Calculated properties

Q: What does r²SCAN give for wurtzite GaN doped with 16.7% Gd on the cation sites ((0001) film, ε_xx = ε_yy = -3%, single SQS cell (Ga40Gd8N48)) (remark: not checked against measurements)?
A: The k_t² is 0.7 %.

Task: estimate the PBE0-D3(BJ)//ωB97X-D3(BJ) result for the pre-reaction adduct for gas-phase formation of MoO2(OH)Br and SiBr(OSiH3)3 from MoO2Br2 and Si(OH)(OSiH3)3 (singlet; second reactant: a molecular model of a lone silanol; surface modeled: silica) (remark: not checked against measurements).
Answer: ΔH_298 with respect to the isolated reactants -40.4 kJ/mol

Task: estimate the rev-vdW-DF2//r2SCAN+rVV10 result for bis(tert-butylimido)bis(dimethylamido)molybdenum adsorbed on a full inhibitor layer of pyridine (bound by pyridine → C5H4N* + ½ H2; 4.7 per nm²), less one molecule per cell, on W(110) (clean surface) (simulation cell cross-section 1.48 nm²) (remark: not checked against measurements).
Answer: E_ads of the molecule (negative = bound) -1.03 eV

Q: What does DD-RSH-CAM give for a Cr-for-Hf substitution in ordered Hf0.5Zr0.5O2 (P21, No. 4) (atomically ordered alloy) (remark: this method missed its lab check)?
A: The maximum stable charge state is 1 e.

Task: estimate the binary-encounter-Bethe (BEB) theory on Hartree-Fock orbitals with an ωB97M-V threshold result for gaseous WF2Cl2 (name: dichlorodifluorotungsten) (remark: not checked against measurements; Hartree-Fock's electronic state may differ from DFT's).
Answer: maximum total electron ionization cross section σ_max 11.7 Å² and electron energy at the ionization cross section maximum 85 eV

Task: estimate the ωB97X-D3(BJ) result for gaseous IrH2Cl (name: chlorodihydridoiridium).
Answer: Hirshfeld charge q(Ir) 0.19 e, q_Hirshfeld per H atom -0.01 e and Hirshfeld charge q(Cl) -0.17 e

Q: What does DFT-LDA give for charge-compensated Y-doped tetragonal HfO2 (P42/nmc) with Y on 6.25% of cation sites and vacancies on 1.56% of O sites (on a (111) polar-phase template at -2% epitaxial strain, in its own energetically favored orientation, one Hf30Y2O63 quasirandom configuration) (remark: the same calculation in r2SCAN+rVV10 missed its lab check; the tetragonal cell is distorted, and is tetragonal only on average)?
A: The mean static dielectric constant at fixed strain is 36.1, the clamped out-of-plane static dielectric constant, with the fourfold axis tilted about 55° from the normal is 42.3, the lowest principal static dielectric constant at constant strain is 20.3, the intermediate principal value of the clamped static dielectric tensor is 34.9 and the ε_max^S (static, largest principal value) is 53.1.

Q: What does r2SCAN+rVV10 give for a 4-layer stack of WSi2N4 in AbBcBbA BcCaCcB CaAbAaC AbBcBbA stacking (stacking listed bottom to top, anions in uppercase) (remark: not checked against measurements)?
A: The layer-layer binding energy per vdW interface is 27.65 meV/Å², the potential step ΔV (upper minus lower vacuum) is 401.1 mV and the out-of-plane polarization P_2D (positive upward) is 3.551 pC/m.

Q: What does ωB97M-V//r2SCAN+rVV10 give for the reaction SiMe3(NMe2) → SiMe3* + NMe2* (opening one of the surface's Si-O bonds; SiMe3(NMe2) = (dimethylamino)trimethylsilane) on SiO2(101) (α-cristobalite, OCH3 coverage 4.9 nm⁻²) (simulation cell cross-section 1.63 nm²) (remark: r2SCAN+rVV10 missed its lab check on barriers; a lower path may exist)?
A: The transition-state energy relative to the separated reactants is 2.38 eV.

Task: estimate the scalar-relativistic r2SCAN result for a two-atom system of uncharged Y and La in free space (μ < 0 if La is δ−, lowest-energy electronic solution found).
Answer: dipole moment at a separation of 1.4 Å 0.86 D, dipole moment at a separation of 1.5 Å 1.13 D, dipole moment at a separation of 1.6 Å 1.04 D, dipole moment at a separation of 1.8 Å 0.73 D, dipole moment at a separation of 2 Å -0.11 D and dipole moment at a separation of 2.2 Å 0.64 D

Task: estimate the r2SCAN+rVV10//rev-vdW-DF2 result for the reaction NbCl5(g) + 13/4 SiH4(g) → NbSi2(s) + 5/4 SiCl4(g) + 13/2 H2(g) (remark: this method missed its lab check, putting depositions too far uphill).
Answer: electronic reaction energy ΔE_r -2.46 eV, Gibbs free energy change at 200 °C for gaseous reactants and products each at 1 bar -4.18 eV, Gibbs free energy change at 300 °C for gaseous reactants and products each at 1 bar -4.50 eV and Gibbs free energy change at 400 °C for gaseous reactants and products each at 1 bar -4.83 eV

Task: estimate the r2SCAN+rVV10//rev-vdW-DF2 result for Al–CH3CH(CH2)CH3 bond scission in Al(CH3CH(CH2)CH3)2Br* yielding Al(CH3CH(CH2)CH3)Br* and CH3CH(CH2)CH3* on the Al/Sc-terminated Al3Sc(111) slab (remark: this method puts whole depositions too far uphill).
Answer: reaction energy for separately adsorbed reactants and products -0.12 eV

Task: estimate the r2SCAN+rVV10//rev-vdW-DF2 result for CH3N(CH2)CH2CH2N(CH3)CH3 adsorbed on the Al/Co-terminated CoAl(110) surface (remark: the same calculation in rev-vdW-DF2 missed its lab check; the slab's lower magnetic state isn't used).
Answer: formation energy referenced to gas-phase CH4, NH3 and H2 5.22 eV

Task: estimate the harmonic transition-state theory on optB88-vdW//rev-vdW-DF2 result for surface decomposition of SiCl2N(CH3)2* to SiClN(CH3)2* + Cl* on the Si termination of TiSi2(111) in the C54 phase (remark: the same calculation in rev-vdW-DF2 missed its lab check on barriers).
Answer: log10 of the forward rate constant in s⁻¹ at 200 °C 6.0, log10 of the forward rate constant in s⁻¹ at 300 °C 7.1, log10 of the forward rate constant in s⁻¹ at 400 °C 7.9 and base-10 logarithm of the per-site reverse rate constant in s⁻¹ at 300 °C and unit coverages 10.1

Q: What does r²SCAN give for wurtzite ZnO with lanthanum substituted on 4.17% of cation sites and a compensating cation-vacancy concentration of 2.08% of cation sites (fully relaxed, single Zn45La2O48 SQS) (remark: the same calculation in r2SCAN+rVV10 missed its lab check)?
A: The ε_∞ perpendicular to c is 4.25 and the ion-clamped dielectric constant parallel to c is 4.34.

Task: estimate the PBEsol + Landauer transport result for the fcc Ir(111) / 4 atomic planes of fcc Rh(111) / fcc Ir(111) junction (lowest layer first, largest strain 0.8%, close-packed atomic rows parallel, two aligned leads) (remark: the same calculation in r2SCAN missed its lab check on sharp joins of pure metals; an idealized interface).
Answer: Sharvin-corrected specific resistance 0.0509 fΩ m², ⟨R⟩, average electron reflection probability 8.93 % and Landauer conductance per unit area 1.755 ×10¹⁵ S/m²

Task: estimate the RPBE result for C at the asymmetric 33.6° grain boundary (-2 -13 5)/(-3 -3 2) (Σ33) in bcc Mo (lowest-energy configuration found, 2.86 solute atoms/nm²) (remark: not checked against measurements; a lower structure may exist).
Answer: per-solute average segregation energy vs. the ground-state site in bulk Mo, negative if bound -2.13 eV

Task: estimate the ωB97M-V/SMD//B3LYP-D4 result for the aqueous-phase oxidation of Ga(OH)2(H2O)-AsH2 (a model cluster for GaAs) with H2O2 at the Ga-As bond (4 additional explicit water molecules, 1 M etchant, stepwise oxidation) (remark: this method missed its lab check; the change with temperature is unreliable; probably too high, as this functional overestimates saddles with a long O-O bond; the metal has fewer neighbors than in many solids, so may react far more easily than its film; the metal may hold too few waters; ωB97M-V's barriers on metals are below measured ones).
Answer: maximum Gibbs energy rise from the reactants or any minimum to a later transition state at 80 °C 116.9 kJ/mol and log10 of the reaction rate per bond in 1/s from the Eyring equation at 80 °C with 1 M etchant -4.4

Task: estimate the HSE06 on r2SCAN geometries result for an In atom (bonded to 5 O; to 6 O without the defect; 2.61 Å from the defect) at an O vacancy holding one H (charge +1; as H on metal; the missing O was bonded to 1 In, 1 Ga and 2 Zn; nearest metals Ga at 1.9 Å, Zn at 2.1 Å, Zn at 2.5 Å, In at 2.6 Å and Ga at 3.5 Å) in a-InGaZnO4 obtained at a quenching rate of 3 K ps⁻¹ (remark: such values missed their lab check, which had only other elements; a learned potential made the glass).
Answer: ¹¹⁵In quadrupolar coupling constant C_Q -475 MHz

Q: What does r2SCAN+rVV10 give for MeSO3H adsorbed on hydroxylated monoclinic ZrO2(-111), with 4.5 bridging OH per nm² (coverage 0.75 × 10¹⁴ cm⁻², molecular state) (remark: at best metastable, as a reacted form is lower in r2SCAN+rVV10; a bond of the surface opens)?
A: The minimum O-Zr distance between adsorbate O and surface Zr is 2.27 angstrom, the shortest O-H···O hydrogen bond length, from the adsorbate's H to the acceptor is 1.37 angstrom, the largest O-H bond length change upon adsorption is 0.116 angstrom, the largest S-O bond length change upon adsorption is -0.066 angstrom and the largest S-C bond length change upon adsorption is -0.020 angstrom.

Task: estimate the ωB97X-D3(BJ) result for the gas-phase oxidative addition Ru(CH3)Cp(CO) + NH3 → RuH(CH3)(NH2)Cp(CO).
Answer: q(Ru) (Hirshfeld, reactant 1) 0.32 e, R_N–H (reacting bond in reactant 2) 1.01 angstrom, Mayer bond order (MBO) of the reactive N–H bond in the second reactant 1.00 and Hirshfeld charge on N in the second reactant -0.33 e

Task: estimate the ωB97X-D3(BJ) result for gaseous AsH2(OSiMe3)⁻ (doublet, anion of: (trimethylsiloxy)arsine).
Answer: As–H distance (center to ligand) 1.519 angstrom, d(As–O) 2.459 angstrom, H–As–H angle 93 degrees, narrowest H–As–O angle 81 degrees and largest angle subtended at As by H and O 84 degrees

Q: What does ωB97M-V/SMD//B3LYP-D4 give for the aqueous oxidation of the Ge-Ge bond of Ge(GeH3)(OH)2-GeH3 (a cluster model of germanium) by ClO⁻ (3 further explicit waters, etchant at 1 mol/L, multistep oxidation) (remark: this method missed its lab check; ωB97M-V's barriers for Ge and SiGe are far above those from measured etch rates)?
A: The maximum Gibbs energy rise from the reactants or any minimum to a later transition state at 25 °C is 85.4 kJ/mol, the log10 of the reaction rate per bond in 1/s from the Eyring equation at 25 °C with 1 M etchant is -2.2 and the base-10 logarithm of the second-order rate constant per bond in L/(mol·s) from the Eyring equation at 25 °C and infinite dilution is -2.2.

Task: estimate the a collision-limit estimate on CCSD(T)//PBE0-D3(BJ) result for the gas-phase reaction TiEt → Ti + Et (remark: not checked against measurements; a ground state's spin is unsure).
Answer: log10 of the upper limit to the high-pressure-limit rate constant (s⁻¹) at 200 °C -2.5, log10 of the upper limit to the high-pressure-limit rate constant (s⁻¹) at 300 °C 0.9 and log10 of the upper limit to the high-pressure-limit rate constant (s⁻¹) at 400 °C 3.2